Computed values

Calculations on SnSiO<sub>4</sub> in P2<sub>1</sub> (biaxial ε<sub>∥</sub> = +1%, (001) plane) with PBEsol yield a mean electron effective mass of 0.60 electron masses. Calculations on LaIrSi<sub>3</sub> in I4mm with r2SCAN (remark: doubtful: it includes the strain energy of another functional's geometry) yield a formation energy of -0.90 eV per atom. Calculations on Mg<sub>2</sub>SnGeN<sub>4</sub> in Pc (biaxial ε<sub>∥</sub> = +1.5%, (100) plane) with PET-MAD-S 1.6+D3(BJ) (machine-learned potential) yield a volume of 13.0 Å³ per atom. Calculations on SnGeS<sub>2</sub> in Cm (biaxial ε<sub>∥</sub> = -0.75%, (001) plane) with LDA yield an energy relative to the unstrained cell of 0.686 meV/atom and a mean in-plane stress, positive in tension of -0.619 GPa. With vdW-DF, we obtain for InAlO<sub>3</sub> in R3m a mean electron effective mass of 0.22 electron masses. Calculations on Pb<sub>2</sub>Bi<sub>2</sub>Se<sub>5</sub> in P-3m1 with LDA yield a lowest optical phonon at the zone centre (negative if imaginary) of 31.89 cm⁻¹. With PBEsol, we obtain for BiSb in R3m a lowest optical phonon at the zone centre (negative if imaginary) of 85.06 cm⁻¹. With GW (G0W0 from PBEsol), we obtain for InAlAs2 in P3m1 a computed band gap of 1.19 eV. With rVV10, we obtain for MoReS<sub>4</sub> in P-3m1 a computed band gap of 0.00 eV. With PBE+D3(BJ), we obtain for WMoS<sub>2</sub>Se<sub>2</sub> in P-6m2 (under uniaxial strain of +1.5% in the [1-100] direction) a mean transverse strain of -0.256 %. Calculations on AuLi4 in R-3m with PBEsol yield a volume of 17.4 Å³ per atom. Calculations on KSbO<sub>2</sub> in R-3m with PBE yield a formation energy of -1.21 eV per atom. Calculations on Na<sub>3</sub>BN<sub>2</sub> in P2<sub>1</sub>/c (biaxial ε<sub>∥</sub> = -1.6%, (100) plane) with HSE06@PBE yield a computed band gap of 2.98 eV. Calculations on PdTe<sub>2</sub> in Pa-3 with rVV10 yield a lowest optical phonon at the zone centre (negative if imaginary) of 56.20 cm⁻¹. With HSEsol, we obtain for ZnBi2SiO6 in R3 a computed smallest direct gap of 4.262 eV. Calculations on MgB<sub>2</sub>HfO<sub>6</sub> in R-3 with PBE yield a volume of 10.1 Å³ per atom. With HSE06@PBE, we obtain for a sheet of BaSn3O4 (remark: doubtful) an electron affinity of 3.26 eV. With rVV10, we obtain for WSiC2 in P-4m2 (remark: doubtful: it includes the strain energy of another functional's geometry) a formation energy of 0.46 eV per atom. With PBEsol, we obtain for AuPdSn<sub>2</sub> in P-31m (at 6 GPa) a change in volume of -4.762 %. Calculations on Ge<sub>4</sub>SSe<sub>3</sub> in Pm (biaxial ε<sub>∥</sub> = +3.6%, (001) plane) with rev-vdW-DF2 yield a mean electron effective mass of 0.27 electron masses. Calculations on Sr<sub>2</sub>NbSnO<sub>6</sub> in P4/mmm with LDA yield a formation energy of -2.88 eV per atom. With SevenNet-0 (machine-learned potential), we obtain for γ-WO<sub>3</sub> (under uniaxial strain of +0.8% in the [001] direction) an energy relative to the unstrained cell of 0.234 meV/atom and a uniaxial stress, positive in tension of 0.860 GPa. Calculations on CaIn<sub>2</sub> in P6<sub>3</sub>/mmc (biaxial ε<sub>∥</sub> = +2.4%, (0001) plane) with PBEsol yield a volume of 26.9 Å³ per atom. Calculations on ZrTa2MoSi8 in C222 with PET-OMAD-S (machine-learned potential) yield a lowest optical phonon at the zone centre (negative if imaginary) of 123.2 cm⁻¹.